Simulation summary

crystal  space group  system  functional  remark  result
HCl-assisted oxidation by H2O2 in water of the Si-Ge bond in a SiH2(OH)-GeH3 cluster representing SiGe  -  3 additional explicit water molecules, 1 M preassociated etchant, stepwise oxidation  PBE0-D3(BJ)/SMD//B3LYP-D4  this method missed its lab check; the change with temperature is unreliable; ωB97M-V's barriers for Ge and SiGe are far above those from measured etch rates  decadic logarithm of the Eyring–Polanyi rate per bond in s⁻¹ at 80 °C with the pre-formed etchant complex at 1 mol dm⁻³ 1.0
ordered Mg0.25Zn0.75Se  P-43m, no. 215  interstitial palladium atom, ordered alloy  r²SCAN  -  Q_Bader(Pd), q = +1 0.07 e; Q_Bader(Pd), q = 0 -0.32 e
gaseous Cu(nacnac)(OH2)⁺  -  doublet, cation of: aqua(N,N'-dimethyl-2,4-pentanediiminato)copper  ωB97X-D3(BJ)  a structure keeps a stray imaginary mode  Cu–N interatomic distance (central atom to ligand) 1.983 Å; r(Cu-O) 2.030 Å; θ_N-Cu-N 101 deg; angle subtended at Cu by N and O 130 deg
non-crystalline SiO2 layer over a non-crystalline InGaZnO4 underlayer  -  Zn atom (bonded to 4 O at 1.88 to 2.05 Å; 2.5 Å from the defect's centre; 0.6 Å into the amorphous InGaZnO4 from the interface) at interstitial H (charge +1; 0.6 Å into the amorphous SiO2 from the interface) in a stack  HSE  one small model of the interface  ground-state IAO charge of Zn 1.53 e
amorphous Ga-Zn mixed oxide with a molar Ga-to-Zn ratio of 5:1  -  H atom (neighbours Ga at 1.70 Å (which has 3 O), Ga at 1.74 Å (3 O); nearest O at 2.65 and 2.74 Å) at an O vacancy holding one H (charge +1; as H on metal; the missing O was bonded to 2 Ga and 1 Zn; nearest metals Ga at 2.0 Å, Ga at 2.0 Å, Zn at 2.6 Å, Ga at 3.1 Å and Ga at 3.3 Å)  LAK on r²SCAN geometries  such values missed their lab check, which had only other elements; a learned potential made the glass  ²H quadrupole coupling constant C_Q 0.063 MHz; quadrupolar asymmetry parameter η_Q 0.44
bare La2O3(0001) in its hexagonal polymorph  -  ordered monolayer of the phosphonic acid C18H39O3P (R-PO(OH)2 → RPO3H* + H*, R = octadecyl, H* on a surface anion), Γ = 3.74 molecules nm⁻², 2/cell  rev-vdW-DF2  this kind of calculation missed its lab check; such changes were mostly too negative; protons moved, so the layer isn't quite the equation's product; includes a rearrangement of the surface  change in work function after coating, taken as the vacuum-level step with band bending neglected 0.20 eV
H2 on PF3-precovered Ru(0001) (2.9 PF3/nm²)  -  1.02 nm² of surface per periodic cell  RPBE//rev-vdW-DF2  the same calculation in rev-vdW-DF2 missed its lab check on clean surfaces  binding energy to the surface (negative if bound) -0.28 eV
zinc-blende boron nitride  -  silicon-silicon pair (Si_B–Si_B), charge +1, spin 1/2, about C2v symmetry, nucleus: Si with 4 N at 1.70 to 1.73 Å, part of the defect and with the most spin, mean of 2 alike  PBEsol on HSE06 geometries  the isotropic part lacks core polarization  ²⁹Si a_iso -57.9 MHz; A_dip(²⁹Si) (A∥ = A_iso + 2A_dip) -20.7 MHz